## Zn0.74Mg0.15Ge0.11O1.11 glass
r2SCAN+rVV10 results
remark: a learned potential made the glass
material density: 5.033 g/cc
Young's modulus: 94.2 GPa
average cation coordination number: 4.20
mean bond length: 1.963 Å
E_form: -1.78 eV per atom

## B0.45N0.45C0.1 glass (1.925 g/cm3)
r2SCAN results
remark: a learned potential made the glass
dielectric constant κ (static): 7.02

## Nb0.5Ta0.5Ox glass
r2SCAN with HSE06's shift results
remark: a learned potential made the glass
computed optical gap E_opt from Tauc extrapolation: 4.27 eV
RI at 633 nm: 2.168

## Te0.328As0.27Ge0.18Si0.15Se0.072 glass
a learned potential results
mass density ρm: 4.654 g/cc
number density n: 32.95 atoms/nm³
average coordination number: 2.962

## Se0.55Sb0.4S0.05 glass
r2SCAN+rVV10 results
remark: a learned potential made the glass
material density: 5.111 g/cc
Young's modulus: 18.4 GPa
average coordination number: 2.50
mean bond length: 2.632 Å
E_form: -0.200 eV per atom

## silicon yttrium oxynitride glass (Si0.95Y0.05O1.05N0.617)
r2SCAN+rVV10 results
remark: a learned potential made the glass
material density: 2.806 g/cc
Young's modulus: 136 GPa
average cation coordination number: 4.10
mean bond length: 1.726 Å
E_form: -2.21 eV per atom

## La0.36Hf0.35Zr0.29O1.82 glass
r2SCAN results
remark: a learned potential made the glass
dielectric constant κ (static): 21.8

## Ga0.37Sn0.37Zn0.26O1.55 glass
r2SCAN results
remark: a learned potential made the glass
dielectric constant κ (static): 13.8

## amorphous B54Si22N18C6 at 2.317 g/cm³
r2SCAN with HSE06's shift results
remark: a learned potential made the glass; this method failed a lab check: refractive index
RI at 633 nm: 2.854

## silicon aluminum oxynitride glass (Si0.89Al0.11O0.514N0.954)
r2SCAN+rVV10 results
remark: a learned potential made the glass
material density: 2.934 g/cc
Young's modulus: 201 GPa
average cation coordination number: 4.02
mean bond length: 1.726 Å
E_form: -1.68 eV per atom

## Se0.5Te0.36Ge0.14 glass
r2SCAN+rVV10 results
remark: a learned potential made the glass
material density: 4.809 g/cc
Young's modulus: 15.6 GPa
average coordination number: 2.33
mean bond length: 2.516 Å
E_form: -0.0252 eV per atom

## Te0.56S0.36Ga0.08 glass
r2SCAN with HSE06's shift results
remark: a learned potential made the glass
RI at 1550 nm: 4.019

## Se0.58Ge0.37Si0.05 glass
r2SCAN with HSE06's shift results
remark: a learned potential made the glass
RI at 1550 nm: 2.889

## Se0.57As0.43 glass
r2SCAN with HSE06's shift results
remark: a learned potential made the glass; this method failed a lab check: Tauc gap, between like materials
computed optical gap E_opt from Tauc extrapolation: 1.54 eV

## silicon yttrium oxynitride glass (Si0.69Y0.31O0.634N0.807)
r2SCAN results
remark: a learned potential made the glass
dielectric constant κ (static): 12.0

## S0.545As0.24Ge0.115Si0.1 glass
HSE06 results
remark: a learned potential made the glass
computed gap without tail states: 2.71 eV

## Se0.55Sb0.25Ge0.1Te0.1 glass
r2SCAN+rVV10 results
remark: a learned potential made the glass
material density: 4.976 g/cc
Young's modulus: 17.2 GPa
average coordination number: 2.56
mean bond length: 2.583 Å
E_form: -0.162 eV per atom

## Te0.396As0.27Ge0.18Se0.154 glass
r2SCAN+D3 results
remark: a learned potential made the glass
E_form: 0.0355 eV per atom